Calculated properties

Au2Cu4Sn3Bi3 in P3m1, neutral Cu vacancy (site 1 of 4), 36-atom cell
functional: HSE12s
density of states within about 0.4 eV of the Fermi energy: 0.378 states/eV per atom

Pt₄Sc₂YLa in P4/mmm
functional: vdW-DF3-opt2
density of states within about 0.4 eV of the Fermi energy: 0.689 states/eV per atom

YNb2Pd9 in I4/mmm
functional: HSEsol
density of states within about 0.4 eV of the Fermi energy: 0.285 states/eV per atom

V4C2PS in P-6m2, neutral V vacancy (site 1 of 2), 32-atom cell
functional: r²SCAN
density of states within about 0.4 eV of the Fermi energy: 0.513 states/eV per atom

InPd₃Ba₂ in R3̄m, neutral Pd vacancy (V(Pd)), 24-atom simulation cell
functional: DFT-LDA
density of states within about 0.4 eV of the Fermi energy: 0.580 states/eV per atom

Sn₂Rh₃Y in P6mm, Zn replacing Sn (Zn(Sn)), substitution level 1/12
functional: r2SCAN+SOC
density of states within about 0.4 eV of the Fermi energy: 0.366 states/eV per atom

Al₂Pt₃Ca in P6/mmm, neutral Ca self-interstitial (Caᵢ), 36-atom simulation cell
functional: HSE
density of states within about 0.4 eV of the Fermi energy: 0.239 states/eV per atom

Ir₂BaBP in I4mm, neutral Ir vacancy (V(Ir)), 25-atom simulation cell
functional: HSE
density of states within about 0.4 eV of the Fermi energy: 0.268 states/eV per atom